DFT results

Within HISS, In6As2PSb3 (C2/m) is found to have an electronic DOS in a window of about ±0.4 eV centered on the Fermi energy of 0.372 states/eV per atom and a ΔH_mix relative to In2AsSb (R-3m) and In2PSb (R-3m) of 0.719 meV atom⁻¹.
half-Heusler BiPdSc was studied in hybrid DFT (HSE06), where its calculated minimum direct band gap equals 0.568 eV.
Within GFN1-xTB (tight binding), Ge2Si (P-3m1) (-0.75% biaxial strain in the (0001) plane) is found to have a mean atomic volume of 23.2 Å3/atom.
Within WC, CaKBr3 (Cmcm) (-2.25% biaxial strain in the (001) plane) (remark: without LO-TO splitting) is found to have a highest phonon wavenumber at q = 0 (without LO–TO splitting) of 224 cm⁻¹.